ordered Sc0.25Al0.75N (space group P3m1) by DFT (LDA) => mean high-frequency relative permittivity 5.306, directionally averaged long-wavelength refractive index 2.303, birefringence (n_e − n_o) -0.007
LaAgO2 (space group P63/mmc), at 10 GPa by BLYP => mean high-frequency relative permittivity 4.717, directionally averaged long-wavelength refractive index 2.172, birefringence (n_e − n_o) -0.037
ordered Ga0.2Al0.8P0.2As0.8 (space group R3m), ε_biax = +2% in the (0001) plane by DFT-PBE (remark: doubtful) => mean high-frequency relative permittivity 10.24, directionally averaged long-wavelength refractive index 3.201
SrTiO3 (space group P4mm) by DFT-PBE => mean high-frequency relative permittivity 6.184, directionally averaged long-wavelength refractive index 2.487, birefringence (n_e − n_o) -0.001 [expt.: SrTiO3 (Pm-3m): refractive index 2.409 (single crystal, at 589 nm); SrTiO3 (perovskite, Pm-3m): electronic permittivity 5.2; SrTiO3 (phase not stated): size of the birefringence 0.001 (single crystal, 99% 18O-substituted, ferroelectric, approximate low-temperature maximum, zero field, rotating analyzer)]